Computed values

r2SCAN+rVV10 predicts that one triplet O2 molecule in low-density amorphous form of SiO2 (in the limiting constriction of one cell, whose centre lies 3.41 Å from the nearest atom of the undistorted network, shortest contact 3.04 Å for O···O) (remark: the glass is a bond-switching model; the search can miss sites where the gas takes an electron or reacts; the top is approximate, as no saddle converged) has a hop length d over the migration barrier of 0.9 Å, a greatest start-to-end displacement of an atom of the glass matrix in the activated hop of 0.0 Å, a single-hop migration barrier from the shallower site (coarser settings) of 0.00 eV and a migration energy Em for that individual jump from its deeper side, computed with coarser settings of 0.04 eV.
r2SCAN+rVV10 predicts that one Ar atom in porous OSG (SiCOH) network of composition Si27C18O45H54 with three Si atoms for every two methyl groups (at the bottleneck of one simulation cell, centered 2.81 Å from the nearest atom of the unperturbed glass, shortest guest–host contact Ar···H 2.88 Å) (remark: the glass is a bond-switching model; the top is approximate, as no saddle converged) has a hop length d over the migration barrier of 2.2 Å, a greatest start-to-end displacement of an atom of the glass matrix in the activated hop of 0.1 Å, a single-hop migration barrier from the shallower site (coarser settings) of 0.01 eV and a migration energy Em for that individual jump from its deeper side, computed with coarser settings of 0.01 eV.